DFT results

Formula & Space group & Method & Total magnetic moment per atom [μ_B/atom] \\
\hline
intermetallic CaCoNi4 & P6/mmm & r²SCAN & 0.64 \\
lithium chromium oxide Li2CrO3 & C2/c & r2SCAN+U & 0.00 \\